Calculated properties

Task: estimate the optB86b-vdW result for a parallel bilayer of GaSe-type GaTe midway between AbbA BccB and AbbA CaaC stacking (registry given bottom first, anions in caps) (remark: not checked against measurements; sensitive to the choice of valence shells).
Answer: stacking energy relative to AbbA BccB 20.43 meV per unit cell and van der Waals gap (distance between facing atomic planes) 3.550 Å

Task: estimate the RPBE//rev-vdW-DF2 result for the reaction SiI3* → SiI2* + I* on Ni-terminated δ-Ni2Si(100) (axes b < a < c) precovered with 13.4 Si per nm² (1.05 nm² cell) (remark: the surface itself rearranges).
Answer: activation energy from the adsorbed reactant 0.67 eV and activation energy of the reverse reaction from the separately adsorbed products 1.16 eV

Q: What does r²SCAN give for tin interstitial in hydrogenated SiCN glass, 21 at.% hydrogen (total cell charge +4, mean over cells of the lowest-energy site) (remark: the glass is a bond-switching model; charge or spin leaves the guest in some cells; the guest binds to a flaw of the glass in some cells)?
A: The atoms-in-molecules (AIM) charge on Sn is 1.19 e and the net spin moment is 0.0 Bohr magnetons.

Q: What does PBEsol ΔSCF on r2SCAN+rVV10 geometries give for a Cl atom (in Cl3Zr; bonded to Zr; accepting an H bond from O) of the adsorbed product of the step O-H* + ZrCl4 → O-ZrCl3* + HCl on hydroxylated β-Ga₂O₃(010) surface with 5.8 terminal and 5.8 bridging OH groups per nm² (coverage = 0.73/nm2) (remark: its lab check passed, but had no case like this; the product may have lower forms)?
A: The binding energy E_b of the chlorine 2p3/2 level with respect to the vacuum level of the surface without adsorbates (calibrated to one measured line) is 203.84 eV.